First-principles data

When KRhAs (P4/nmm) is calculated with rev-vdW-DF2, the ρ is 4.38 g/cm3, the energy relative to competing phases is -11 meV/atom and the D(EF) is 0.58 per eV per atom. When Ba₄PbBi₃O₁₂ (P1̄) is calculated with r²SCAN, from the Fermi surface, the mean plasma frequency is 2.46 eV. We ran DFT (r2SCAN) on Nb₅Al (Cmmm) and found that its volume per atom is 17.6 Å³ per atom. When CuSiON (Pmc21) is calculated with hybrid DFT (HSE06), the calculated energy band gap is 2.24 eV.